Calculated properties

Task: estimate the AM05 result for ordered Hf1.75Zr0.25Al (space group #8) (remark: doubtful: it includes the strain energy of another functional's geometry).
Answer: energy of mixing from Zr2Al and Hf2Al in the P-62m structure 2.821 meV/atom